Compound, Space group, System, Functional, Remark, Result
Mg2ScNi9, "R-3m, #166", -, r²SCAN, -, density of states within about 0.4 eV of the Fermi energy 0.880 states/eV per atom; spin polarization P close to the Fermi level -37.57 %; max. atomic spin moment m_s 0.376 μB
TaCoNi2, Amm2, "+3% biaxial strain in the (001) plane, other dimensions held", r²SCAN, -, density of states within about 0.2 eV of the Fermi energy 0.435 states/eV per atom; total energy per atom referenced to zero strain 35.47 meV atom⁻¹; mean in-plane stress σ_∥ (positive = tensile) 15.03 GPa
InYS2, "Cmme, #67", -, GGA-PBEsol, -, V/N 21.5 A^3/atom
MgCd3TeSe3, "R3m, #160", -, LDA, -, enthalpy of formation -0.64 eV atom⁻¹
LiFeHfTiO6, "R3, #146", -, PBEsol+SOC, -, max. atomic spin moment m_s 3.939 μB; maximum absolute m_orb over all atomic sites 0.016 μB
LaMnTiPb2, "I-4m2, #119", -, MACE-MPA-0 (machine-learned potential), not the ground state; without LO-TO splitting, highest phonon wavenumber at q = 0 (without LO–TO splitting) 193 cm-1
ZnGa2GeO6, "P-3m1, #164", -, rev-vdW-DF2, -, lowest Γ-point phonon frequency excluding acoustic modes (imaginary reported as negative) 39.32 cm-1
Hf2SnTe6, "C2/m, #12", -, r2SCAN+D3(BJ), -, V/N 32.3 A^3/atom
CoCu2Al2, "I4/mmm, #139", -, GGA-PBEsol, -, magnetic moment 0.31 μB per atom
LaGaO3, Pm-3m, -, r²SCAN, -, strong-absorption edge at α = 10 × 10⁴ cm⁻¹ 4.696 eV; reflectance (589 nm) 14.22 %; refractive index at 589 nm 2.211; extinction coefficient k at 589 nm 0.000; refractive index at 193 nm 2.549; extinction coefficient k at 193 nm 0.674
K2NaSnOF5, I4mm, -, LDA+U, -, calculated band-gap energy 2.62 eV
Ta6ZnAu, P4/mmm, -, PET-OMAD-S (machine-learned potential), -, elastic modulus C44 76.89 GPa; VRH Poisson's ratio 0.361
Ge2CdBi2, "I4/mmm, #139", using the Sn2CdBi2 cell parameters, GGA-PBEsol, -, density of states within about 0.2 eV of the Fermi energy 0.549 states/eV per atom
CaPbSn2O6, "Pmm2, #25", at 12 gigapascals, HSE06@PBE, -, calculated lowest direct bandgap 5.090 eV
In2GaAl2BAs6, P1, P1 order with 60% unlike pairs, HSE, doubtful: it includes the strain energy of another functional's geometry, configurational energy relative to the ordered Cm structure containing 30% unlike pairs -1.039 meV atom⁻¹
Mg3Pd4Sn2, "P-3m1, #164", -, revTPSS, -, calculated band-gap energy 0.00 eV